formula; symmetry; theory; result
Zr2Se; #194; r2SCAN; heat of formation -1.02 eV atom⁻¹
Y2Ag3In; #69; r2SCAN; "plasma frequency 3.90 eV; √⟨v_F²⟩ 4.55 ×10⁵ m/s; product of electrical resistivity ρ and carrier mean free path λ 16.5 ×10⁻¹⁶ Ω m²; minimum plasma frequency 3.55 eV; maximum plasma frequency 4.45 eV; ρλ product along the best axis 12.9 ×10⁻¹⁶ Ω m²"
Ni2Pt3Cu4; #12; r2SCAN; g(EF) 0.61 per eV per atom
Pd6AgZn; #123; r2SCAN; heat of formation -0.18 eV atom⁻¹
ordered Mg0.7Zn0.3; #12; r2SCAN; "C11 65.8 GPa; C12 41.6 GPa; C13 34.7 GPa; C22 88.6 GPa; C23 24.8 GPa; C33 68.5 GPa"
CuGaOS; #14; r2SCAN; "electron m* (∥ a) 0.18 m₀; electron effective mass along b 0.19 m₀; effective mass of electrons along the ab-plane normal 0.22 m₀"
La(SH)3; P63/m; r2SCAN; cell volume per atom 17.8 A^3/atom
Ba2Rh3Ge; R-3m; r2SCAN; ρλ figure of merit along the worst transport axis 19.2 ×10⁻¹⁶ Ω m²
CPONCl2; #14; r2SCAN+rVV10; "electron effective mass me* at 5° from the (001) normal 2.3 m₀; electron effective mass along b 4.6 m₀; effective mass mn* for electrons 5° away from the a axis 8.1 m₀"
C12H7N2O7Pr; #9; r2SCAN+rVV10; "mean net atomic charge of Pr from Bader analysis 2.34 e; mean net atomic charge of C from Bader analysis 0.58 e; mean net atomic charge of O from Bader analysis -1.28 e; mean net atomic charge of N from Bader analysis -1.34 e; mean net atomic charge of H from Bader analysis 0.34 e"
Y4CNS2; #164; r2SCAN; "4d-projected electron count per Y site in the occupied bands 1.7; barycentre of the filled part of the Y 4d band referenced to the Fermi energy -3.25 eV; 2p-projected electron count per C site in the occupied bands 3.4; barycentre of the filled part of the C 2p band referenced to the Fermi energy -1.83 eV; 2p-projected electron count per N site in the occupied bands 4.2; barycentre of the filled part of the N 2p band referenced to the Fermi energy -3.76 eV"
Li6Zr6HCl18; #1; HSE06; magnitude of the largest Zr magnetic moment within atomic spheres 0.16 Bohr magnetons